crystal & case & functional & remark & isotropic ²⁹Si hyperfine parameter A$_{iso}$ [MHz] & anisotropic HF interaction constant b for ²⁹Si (defined by A∥ = a + 2b) [MHz] \\
\hline
diamond cubic Si & Ge–Si complex ($\mathrm{Ge_{Si}}$–$\mathrm{Si_{i}}$), charge +1, spin 1/2, about Cs symmetry, nucleus: Si with 4 Si at 2.35 to 2.46 Å and 1 Ge at 2.43 Å, 2.42 Å from the atom with the most spin & PBEsol on HSE06 geometries & this charge is never the stable one; the isotropic part lacks core polarization & -35.7 & -2.15 \\